Computed values

formula  space group  functional  result
monoclinic ZrSnF6  P2/c  r2SCAN meta-GGA  electronic dielectric constant 3.09
orthorhombic TlBiMo2O8  I222  r2SCAN meta-GGA  calculated density 6.05 g/cc; cohesive energy Ec 5.06 eV per atom